r2SCAN gives a neutral vacant Zr site (Va_{Zr}) (next to 4 P) in Zr₄GeP₂ [P2₁/m, no. 11] (cell size N_atoms = 28) a mean radial displacement of the defect's first coordination shell (positive outward) of -0.065 Å and a maximum host-atom displacement of 0.196 Å.

r2SCAN gives a neutral Ru-on-Ge antisite defect (Ru_{Ge}) in NbRuGe [P6̄m2, no. 187] (cell size N_atoms = 36) a mean radial displacement of the defect's first coordination shell (positive outward) of 0.052 Å and a maximum host-atom displacement of 0.277 Å.

r2SCAN predicts that a neutral Si vacancy (site 1 of 8) in HfTiNi2Si8 [P1] (36-atom cell) (remark: doubtful: a label or description may not fit the structure that was computed) has a mean radial displacement of the defect's first coordination shell (positive outward) of -0.792 Å.

PBEsol gives a neutral vacant S site (Va_{S}) (5-fold site) in ordered Sn₀.₄Ge₀.₆S₀.₄Se₀.₆ [Cm, no. 8] (cell size N_atoms = 50) a mean radial displacement of the defect's first coordination shell (positive outward) of -0.137 Å and a maximum host-atom displacement of 0.280 Å.

r2SCAN predicts that a neutral vacant Mg site (Va_{Mg}) (8-fold site) in Mg₄Au₃Ga [P4/mmm, no. 123] (cell size N_atoms = 32) has a mean radial displacement of the defect's first coordination shell (positive outward) of -0.154 Å and a maximum host-atom displacement of 0.268 Å.

r2SCAN predicts that a neutral vacant O site (Va_{O}) in Ba₂ScRuO₆ [Fm3̄m, no. 225] (cell size N_atoms = 30) (remark: not the ground state) has a mean radial displacement of the defect's first coordination shell (positive outward) of 0.068 Å and a maximum host-atom displacement of 0.139 Å.

r2SCAN gives a neutral vacant Pd site (Va_{Pd}) (10-fold site) in Ca₃Pd₄Bi₂ [C2/m, no. 12] (cell size N_atoms = 36) a mean radial displacement of the defect's first coordination shell (positive outward) of -0.031 Å and a maximum host-atom displacement of 0.186 Å.

PBEsol gives a neutral vacant In site (Va_{In}) (site 1 of 5) in ordered In₀.₆₂₅Al₀.₃₇₅As [Pm, no. 6] (cell size N_atoms = 32) a mean radial displacement of the defect's first coordination shell (positive outward) of -0.358 Å and a maximum host-atom displacement of 0.449 Å.

r2SCAN gives a neutral Rh-on-Al antisite defect (Rh_{Al}) (8-fold site) in RhAl₃ [P4₂/mnm, no. 136] (cell size N_atoms = 32) a mean radial displacement of the defect's first coordination shell (positive outward) of -0.116 Å and a maximum host-atom displacement of 0.886 Å.

r2SCAN predicts that a neutral vacant Rh site (Va_{Rh}) (5-fold site) in MgLa₂Rh₃Ge₄ [P4̄m2, no. 115] (cell size N_atoms = 30) has a mean radial displacement of the defect's first coordination shell (positive outward) of -0.070 Å and a maximum host-atom displacement of 0.243 Å.

PBEsol gives a neutral Al vacancy (site 4 of 5) in InGaAl5P7 [R3m] (42-atom cell) a mean radial displacement of the defect's first coordination shell (positive outward) of -0.132 Å and a maximum host-atom displacement of 0.141 Å.

r2SCAN predicts that a neutral vacant In site (Va_{In}) (site 1 of 5) in In₅GaP₂Sb₄ [Cm, no. 8] (cell size N_atoms = 24) has a mean radial displacement of the defect's first coordination shell (positive outward) of -0.662 Å and a maximum host-atom displacement of 2.396 Å.

rVV10 predicts that a neutral vacant Hf site (Va_{Hf}) in In₂HfSe₃ [P2₁/m, no. 11] (cell size N_atoms = 48) has a mean radial displacement of the defect's first coordination shell (positive outward) of 0.267 Å and a maximum host-atom displacement of 1.116 Å.

PBEsol predicts that a neutral Al-on-Ga antisite defect (Al_{Ga}) in ordered Ga₀.₂₅Al₀.₇₅P [Pmm2, no. 25] (biaxially strained by -0.75% in the (100) plane ({110} in cubic notation), cell of 32 atoms) has a mean radial displacement of the defect's first coordination shell (positive outward) of 0.005 Å and a maximum host-atom displacement of 0.006 Å.

r2SCAN gives a neutral vacant Ag site (Va_{Ag}) in NiAgCu₅ [I4mm, no. 107] (cell size N_atoms = 35) a mean radial displacement of the defect's first coordination shell (positive outward) of -0.071 Å and a maximum host-atom displacement of 0.224 Å.

r2SCAN predicts that a neutral vacant P site (Va_{P}) in RbKAgP [P2₁/m, no. 11] (cell size N_atoms = 32) has a mean radial displacement of the defect's first coordination shell (positive outward) of -0.012 Å and a maximum host-atom displacement of 0.213 Å.